PtCu2Ni [P4/mmm, no. 123] by PET-OMat-S (machine-learned potential) => Hill shear modulus 63.54 GPa, Young's modulus (Voigt–Reuss–Hill average) 170.6 GPa, c11 228.3 GPa, c12 157.5 GPa, c13 156.2 GPa, c33 224.3 GPa
BiLiSr [P-6m2, no. 187] by PET-OMat-S (machine-learned potential) => Hill shear modulus 18.49 GPa, Young's modulus (Voigt–Reuss–Hill average) 45.24 GPa, c11 63.04 GPa, c12 13.85 GPa, c13 10.54 GPa, c33 51.04 GPa